According to GGA-PBEsol, Ni6In2C (Fm-3m) has a density of states within about 0.2 eV of the Fermi level of 0.657 states/eV per atom, a shear modulus (Hill average) of 55.68 GPa, a Young's modulus (Hill average) of 151.8 GPa, an elastic constant C11 of 239.6 GPa, an elastic constant C12 of 158.3 GPa and an elastic constant C44 of 68.78 GPa. At the WC level, Nb2V3Ni (R-3m) shows a density of states within about 0.2 eV of the Fermi level of 1.226 states/eV per atom. At the DFT-LDA level, TiNiIrSn (#119) (in the unit cell of TiIrRhSn) (remark: doubtful: the average over energy may be far from the value at the Fermi level itself, and can even change the other way) shows a density of states within about 0.2 eV of the Fermi level of 1.211 states/eV per atom and a mean Fermi velocity of 1.396 10⁵ m/s. According to GGA-PBEsol, NiMgGa (Amm2) has a density of states within about 0.2 eV of the Fermi level of 0.463 states/eV per atom, a shear modulus (Hill average) of 42.82 GPa, a Young's modulus (Hill average) of 110.4 GPa, a Poisson's ratio (Hill average) of 0.289, a longitudinal speed of sound in a polycrystal of 5.242 km/s and a transverse speed of sound in a polycrystal of 2.857 km/s.